Computed values

When the reaction MoH2Cp2* + O* → MoH2(cyclo[CCHCHCHCH])(Cp)* + OH* on Mo(111) is calculated with harmonic transition-state theory on RPBE//rev-vdW-DF2 (remark: an adsorbate's ring lies on the surface, and has nearly left its metal; further bonds break past the saddle), the common logarithm of the rate constant of the forward reaction in s⁻¹ per site, at 200 °C and unit coverages is 1.3, the common logarithm of the rate constant of the forward reaction in s⁻¹ per site, at 300 °C and unit coverages is 3.3, the common logarithm of the rate constant of the forward reaction in s⁻¹ per site, at 400 °C and unit coverages is 4.7 and the log10(k_rev/s⁻¹) at 300 °C, per site at unit coverages is 2.9.